formula & case & theory & remark & result \\
\hline
bare Ru(10-10) & reaction MoO2Cl2 → MoOCl2* + O*, 0.92 nm² cell & r2SCAN+rVV10 & r2SCAN+rVV10's magnetism here may be an artefact & Mo-O distance at the transition state (a bond that the reaction breaks) 2.77 Å; lower bound on the transition state's imaginary frequency 39 cm-1 \\
Cu$_{2}$O(100) with 5.6×10¹⁴ cm⁻² bridging OH (copper native oxide model) & reaction MoOF4 → MoOF3* + F*, 1.43 nm² periodic slab model & r2SCAN+rVV10 & - & Mo-O distance at the transition state (a bond that the reaction forms) 2.12 Å; F-Cu distance at the transition state (a bond that the reaction forms) 2.09 Å; Mo-F distance at the transition state (a bond that the reaction breaks) 2.96 Å; lower bound on the transition state's imaginary frequency 95 cm-1 \\
OH-terminated amorphous Ta$_{2}$O$_{5}$ (4.7 OH nm⁻²) & reaction MoOF4 → MoOF3* + F*, 1.27 nm² periodic slab model & r2SCAN+rVV10 & one patch of a glass that a learned potential made; the slab has a lower form & Mo-O distance at the transition state (a bond that the reaction forms) 1.90 Å; F-Ta distance at the transition state (a bond that the reaction forms) 1.94 Å; Mo-F distance at the transition state (a bond that the reaction breaks) 2.89 Å; lower bound on the transition state's imaginary frequency 56 cm-1 \\
bare W(110) slab & reaction MoO2(acac)2 → MoO2(acac)* + acac* (MoO2(acac)2 = bis(acetylacetonato)dioxomolybdenum), 1.48 nm² periodic slab model & r2SCAN+rVV10 & other bonds change too & Mo-O distance at the transition state (a bond that the reaction breaks, shorter of two) 2.60 Å; Mo-O distance at the transition state (a bond that the reaction breaks, longer of two) 4.10 Å; lower bound on the transition state's imaginary frequency 105 cm-1 \\
OH-terminated amorphous Al$_{2}$O$_{3}$ (7.2 OH nm⁻²) & reaction MoCp2H2 → MoH(C5H5)2* + H* (MoCp2H2 = bis(cyclopentadienyl)dihydridomolybdenum), 1.11 nm² periodic slab model & r2SCAN+rVV10 & one patch of a glass that a learned potential made; the slab has a lower form & Mo-O distance at the transition state (a bond that the reaction forms) 2.87 Å; H-Al distance at the transition state (a bond that the reaction forms) 1.63 Å; Mo-H distance at the transition state (a bond that the reaction breaks) 2.78 Å; lower bound on the transition state's imaginary frequency 95 cm-1 \\
disordered RuO$_{2}$ layer on Ru(0001), with 3.8 OH per nm² (a model of ruthenium's native oxide) & reaction MoOCl4 → MoCl4* + O*, 1.57 nm² periodic slab model & r2SCAN+rVV10 & one patch of a glass that a learned potential made; the reference surface relaxed to a lower form; the surface rearranged as it relaxed & Mo-O distance at the transition state (a bond that the reaction breaks) 2.92 Å; lower bound on the transition state's imaginary frequency 22 cm-1 \\
uncovered Mo(110) surface & reaction MoO2Cl2 → MoOCl2* + O* (dissociative adsorption), 1.12 nm² simulation cell & r2SCAN+rVV10 & other bonds change too & Mo-O distance at the transition state (a bond that the reaction breaks) 2.03 Å; lower bound on the transition state's imaginary frequency 20 cm-1 \\
hydroxylated monoclinic ZrO2(-111), with 4.5 bridging OH per nm² & reaction Mo(MeCp)(CO)2(NO) → Mo(MeCp)(CO)(NO)* + CO (Mo(MeCp)(CO)2(NO) = dicarbonyl(methylcyclopentadienyl)(nitrosyl)molybdenum), 1.33 nm² cell & r2SCAN+rVV10 & - & Mo-O distance at the transition state (a bond that the reaction forms) 2.12 Å; Mo-C distance at the transition state (a bond that the reaction breaks) 2.54 Å; lower bound on the transition state's imaginary frequency 201 cm-1 \\
OH-terminated a-WO$_{3}$ (4.1 OH/nm²) as a model for tungsten native oxide & reaction Mo(NtBu)2(NMe2)2 → Mo(NtBu)2(NMe2)* + NMe2* (Mo(NtBu)2(NMe2)2 = bis(tert-butylimido)bis(dimethylamido)molybdenum), 1.46 nm² periodic slab model & r2SCAN+rVV10 & one patch of a glass that a learned potential made & Mo-O distance at the transition state (a bond that the reaction forms) 2.01 Å; N-W distance at the transition state (a bond that the reaction forms) 2.02 Å; Mo-N distance at the transition state (a bond that the reaction breaks) 2.86 Å; lower bound on the transition state's imaginary frequency 53 cm-1 \\
methylated amorphous SiO$_{2}$ with 2.8 × 10¹⁴ Si-CH$_{3}$/cm² and 1.4 × 10¹⁴ OH/cm² (SiOCH model) & reaction Mo(CO)6 → Mo(CO)5* + CO, 1.45 nm² periodic slab model & r2SCAN+rVV10 & one patch of a glass that a learned potential made; the slab may have a lower form & Mo-O distance at the transition state (a bond that the reaction forms) 2.89 Å; Mo-C distance at the transition state (a bond that the reaction breaks) 3.10 Å; lower bound on the transition state's imaginary frequency 87 cm-1; zero-point correction to the transition-state energy (relative to the separated reactants) -0.03 eV \\
uncovered Al(111) surface & reaction MoO2Cl2 → MoOCl2* + O* (dissociative adsorption), 1.10 nm² simulation cell & r2SCAN+rVV10 & other bonds change too; the saddle covers only a later part of the step & Mo-O distance at the transition state (a bond that the reaction breaks) 2.31 Å; lower bound on the transition state's imaginary frequency 144 cm-1 \\
β-Si$_{3}$N$_{4}$(0001) with surface group densities of 6.0 nm⁻² (OH) and 6.0 nm⁻² (NH) & reaction Mo(MeCp)(CO)2(NO) → Mo(MeCp)(CO)(NO)* + CO (Mo(MeCp)(CO)2(NO) = dicarbonyl(methylcyclopentadienyl)(nitrosyl)molybdenum), 1.50 nm² periodic slab model & r2SCAN+rVV10 & the slab has a lower form & Mo-O distance at the transition state (a bond that the reaction forms) 2.37 Å; Mo-C distance at the transition state (a bond that the reaction breaks) 2.68 Å; lower bound on the transition state's imaginary frequency 54 cm-1 \\